Calculated properties

a-SiO2 with a surface OH coverage of 4.1 per nm², reaction O-H* + HfCpCl3 → O-HfCl3* + CpH (HfCpCl3 = trichloro(cyclopentadienyl)hafnium) at a full inhibitor layer of acetic acid (bound by AcOH + OH* → C2H3O2* + H2O; 3.4 per nm²), surface cell area 1.45 nm²; optB88-vdW//r2SCAN+rVV10 (remark: not checked against measurements; one patch of a glass that a learned potential made; the slab has a lower form); transition-state energy relative to the separated reactants 1.30 eV; activation barrier relative to the adsorbed state 2.35 eV; inhibitor-induced shift in transition-state energy (inhibited minus uninhibited surface, each at its best site) 1.39 eV; ΔE, separated reactants → adsorbed products -0.89 eV; ΔE_rxn (separated reactants → separated products) -0.12 eV